With r²SCAN, we obtain for YGeSi (#63) a net magnetization of 0.00 Bohr magnetons per atom.
Calculations on a (100) slab of BaAg4Al4 (#97) with r²SCAN yield a γ_surf of 0.87 J/m^2.
With r²SCAN, we obtain for BeSiO3 (C222) an incompressibility of 137 GPa.
With r2SCAN+rVV10, we obtain for a (11-20) slab of BeTe (#194) an E_vac − EF of 5.74 eV.
Calculations on GaAlSb2 (P-4m2) (temperature: 300) with r2SCAN+rVV10 yield a phonon thermal conductivity κph in the direction where it is highest, from the Boltzmann equation with r2SCAN at 300 K of 43.50 W/m-K, an average lattice thermal conductivity κL at 300 K without isotope scattering (Boltzmann transport equation, r2SCAN) of 42.94 W/m-K, a Γ_4ph/Γ_total of heat-carrying phonons (r2SCAN+vdW, 300 K) of 21 %, a cutoff MFP giving half of the total lattice thermal conductivity at 300 K by the BTE with the r2SCAN meta-GGA of 1094.0 nm, a lattice thermal conductivity along the a axis at 300 K from the Boltzmann transport equation with r2SCAN of 43.50 W/m-K and a lattice thermal cond. κ_latt ∥ b (T = 300 K, r2SCAN, Boltzmann eq.) of 43.50 W/m-K.
Calculations on Cs2Ag2Cu2TaVTe8 (#3) with r2SCAN+rVV10 yield a net magnetization of 0.00 Bohr magnetons per atom.
Calculations on CaScAsSe (#160) (temperature: 300) with r²SCAN yield a phonon thermal conductivity κph in the direction where it is highest, from the Boltzmann equation with r2SCAN at 300 K of 9.14 W/m-K, an average lattice thermal conductivity κL at 300 K without isotope scattering (Boltzmann transport equation, r2SCAN) of 9.06 W/m-K, a four-phonon scattering rate of heat-carrying phonons normalized to their total rate at 300 K (Boltzmann equation, r2SCAN functional) of 8.8 %, a cutoff MFP giving half of the total lattice thermal conductivity at 300 K by the BTE with the r2SCAN meta-GGA of 23.8 nm, a lattice thermal conductivity along the a axis at 300 K from the Boltzmann transport equation with r2SCAN of 9.14 W/m-K and a lattice thermal cond. κ_latt ∥ b (T = 300 K, r2SCAN, Boltzmann eq.) of 9.14 W/m-K.
Calculations on Ba4Y3AgAl4O15 (#156) with HSE06 yield a calculated Eg^dir of 4.58 eV.
Calculations on Ta2VO6 (#60) (temperature: 300) with Boltzmann equation in r2SCAN+U yield a r2SCAN+U average phonon linewidth-to-frequency ratio at 300 K of 1.4 % and an off-diagonal share of the phonon thermal conductivity at 300 K in an r2SCAN+U BTE calculation of 5.33 %.
Calculations on ZnCl2 (#72) with r2SCAN+rVV10 yield a calculated Eg^dir of 4.75 eV.
With r2SCANh, we obtain for Li2CaTe2 (#164) a net magnetization of 0.00 Bohr magnetons per atom.
With the Boltzmann equation for a metal (r2SCAN, scaled by Ziman's formula, with PBEsol's spin-orbit correction), we obtain for Ta3Ru2 (#166) (spin-orbit: if heavy) a ρph(77 K) from Ziman's formula (r2SCAN, with any SOC correction) of 20.74 μΩ-cm.
Calculations on BaNb2O6 (#123) with r²SCAN yield a net magnetization of 0.00 Bohr magnetons per atom.
Calculations on SnAs2 (#58) (spin-orbit: if heavy) with Eliashberg theory (on r2SCAN's linear response, with PBEsol's spin-orbit correction) yield an intrinsic coherence length ξ0 (r²SCAN, SOC-corrected where applicable) of 1884 nm and a product λ⟨ω²⟩ of EPC constant and mean square phonon frequency in r2SCAN, with any SOC correction of 102 meV².
With PBEsol, we obtain for La2Zn5Si3 (#99) an incompressibility of 91 GPa.
Calculations on Rb4Pt (#63) with r2SCAN+rVV10 yield a V/N of 65.0 Å³/atom.